Calculated properties

Crystal  System  Functional  Remark  Reaction barrier referenced to the separately adsorbed reactants [eV]
reaction Ru(EtCp)2* + O* → Ru(EtCp)* + cyclo[C(CH2CH3)(O)CHCHCHCH]* on Ru(0001) precovered with 7.5 O per nm²  1.59 nm² cell  r2SCAN+rVV10//rev-vdW-DF2  the same calculation in rev-vdW-DF2 missed its lab check on clean surfaces' barriers; the path may rise further; only an estimate, as no saddle converged  1.41
reaction Rh(acac)(cod)* + O* → Rh(acac)* + cyclo[CH(O)CH2CH2CHCHCH2CH2CH]* on Rh(211) precovered with 7.9 O per nm²  1.78 nm² cell, acac: acetylacetonate, cod: 1,5-cyclooctadiene  rev-vdW-DF2  this method missed its lab check on clean surfaces' barriers; the surface itself rearranges; the layer rearranges into a higher form than its reference, and a lower one may exist; the barrier may be too high, as the path starts above the reactants' lowest state; the barrier may be too low, as DFT didn't follow the whole path; a lower path may have been missed; DFT didn't follow the whole path  3.29
chlorine-assisted abstraction CH$_3$OH* + Cl* → CH$_3$O* + HCl* on Mo(110) precovered with 8.9 Cl per nm²  1.12 nm² cell  optB88-vdW//rev-vdW-DF2  the same calculation in rev-vdW-DF2 missed its lab check on clean surfaces' barriers; the saddle has no imaginary mode on a rigid slab  0.63
reaction Hf(NH2)CpCl* + H* → Hf(NH2)(Cp)* + HCl* on Hf/N-terminated HfN(100)  -  RPBE//rev-vdW-DF2  freeing the products takes more than this barrier; probably too high; only an estimate, as no saddle converged; a reactant or product has no intact minimum  2.84
reaction Ir(MeCp)(cod)* + O* → Ir(cyclo[CCH2CH2CHCHCH2CH2CH])(MeCp)* + OH* on Ir(111) precovered with 7.4 O per nm²  1.61 nm² cell, cod: 1,5-cyclooctadiene  optB88-vdW//rev-vdW-DF2  the same calculation in rev-vdW-DF2 missed its lab check on clean surfaces' barriers; includes a transfer of charge that depends on the cell, and is probably overstated  1.28
the reaction Zr(CH3O)(MeCp)2(CH3)* + H* → Zr(CH3O)(MeCp)(CH3)* + MeCpH* on Al-terminated D023-ZrAl3(110)  MeCpH: 1-methylcyclopentadiene  optB88-vdW//rev-vdW-DF2  the same calculation in rev-vdW-DF2 missed its lab check; the path may rise further; only an estimate, as no saddle converged  1.61
Ti(CH3)Cl3* + AlCl2* → Ti(CH3)Cl2* + AlCl3* on Al3Ti(110) (Al termination)  -  r2SCAN+rVV10//rev-vdW-DF2  the same calculation in rev-vdW-DF2 missed its lab check; may include the slab's own magnetism  0.30
reaction MoO2Br2* + Si* → MoO2Br* + SiBr* on Si-terminated Mo3Si(110) precovered with 11.8 O per nm²  1.35 nm² cell  r2SCAN+rVV10//rev-vdW-DF2  the same calculation in rev-vdW-DF2 missed its lab check on clean surfaces' barriers; the surface itself rearranges; the layer rearranges into a higher form than its reference, and a lower one may exist; the layer has a lower arrangement that the search missed; the barrier may be too low, as DFT didn't follow the whole path; DFT didn't follow the whole path  2.33
reaction Ni(EtCp)2* + O* → Ni(EtCp)* + cyclo[C(CH2CH3)(O)CHCHCHCH]* on Ni(111)  -  rev-vdW-DF2  this method missed its lab check; the path may rise further; only an estimate, as no saddle converged  0.47